Calculated properties

At the optB88-vdW//rev-vdW-DF2 level, adsorbed MoO2Br2 on Mo(110) with preadsorbed B at 23.2 atoms/nm² (1.12 nm² of surface per periodic cell) (remark: the same calculation in rev-vdW-DF2 missed its lab check on clean surfaces; a ligand has nearly left the adsorbed molecule; it may split as it lands) shows a weakening of adsorption relative to the clean surface (positive if weaker) of 3.36 eV.

According to optB88-vdW//rev-vdW-DF2, CH3CH2OH on CH2CHCHCH2-precovered Ru(0001) (2.0 CH2CHCHCH2/nm²) (1.02 nm² of surface per periodic cell) (remark: the same calculation in rev-vdW-DF2 missed its lab check on clean surfaces; it binds differently on the clean surface) has a weakening of adsorption relative to the clean surface (positive if weaker) of 0.14 eV.

According to RPBE//rev-vdW-DF2, H adatom on Rh(111) precovered with 1.3 hexafluoroacetylacetonate per nm² (1.57 nm² cell, hfac: hexafluoroacetylacetonate) (remark: the same calculation in rev-vdW-DF2 missed its lab check on clean surfaces; the clean surface's cell may differ in width) has a weakening of adsorption relative to the clean surface (positive if weaker) of 0.02 eV.